Calculated properties

- zinc-blende aluminum phosphide, Si atom occupying a P lattice site, charge -1: HSE06 Si-Al bond length (4 nearest Al atoms) 2.37 Å, k_stretch(Si–Al) for the 4 nearest Al atoms 8.3 eV/Å²